Simulation summary

PET-OMat-S+D3(BJ) (machine-learned potential) predicts that α-alane (AlH3) has a C44 of 52.91 GPa.

PET-OMat-S (machine-learned potential) predicts that MgY2S4 (P-6m2, hexagonal) has a C44 of 6.09 GPa, a ν (Hill average) of 0.421, an aggregate compressional wave velocity V_P of 4.790 km s⁻¹, a polycrystalline transverse sound velocity of 1.772 km s⁻¹ and a Debye temperature from elastic wave velocities of 196.5 K.

PET-OMat-S (machine-learned potential) predicts that TlAg2PS4 (I-42m, tetragonal) has a C44 of 7.91 GPa, a ν (Hill average) of 0.387, an aggregate compressional wave velocity V_P of 3.092 km s⁻¹, a polycrystalline transverse sound velocity of 1.330 km s⁻¹ and a Debye temperature from elastic wave velocities of 156.2 K.

SevenNet-0 (machine-learned potential) predicts that Cr2NbC3 (P-3m1, trigonal) has a C44 of 103.1 GPa, a ν (Hill average) of 0.383, an aggregate compressional wave velocity V_P of 7.742 km s⁻¹, a polycrystalline transverse sound velocity of 3.377 km s⁻¹ and a Debye temperature from elastic wave velocities of 537.4 K.

PET-OMAD-S (machine-learned potential) gives Ga3P2As (P3m1, trigonal) a C44 of 37.51 GPa, a ν (Hill average) of 0.258, a Vickers hardness H_V from an empirical formula of 6.393 GPa, an aggregate compressional wave velocity V_P of 5.327 km s⁻¹, a polycrystalline transverse sound velocity of 3.043 km s⁻¹ and a Debye temperature from elastic wave velocities of 365.2 K.

MACE-MPA-0 (machine-learned potential) gives Sr2TaSnO6 (P4/mmm) a C44 of 55.37 GPa.

SevenNet-0 (machine-learned potential) predicts that wurtzite AlAs (P6_3mc, hexagonal) has a C44 of 30.69 GPa.

SevenNet-l3i5 (machine-learned potential) gives Ti4Mo2AlSn (R-3m) a C44 of 17.02 GPa.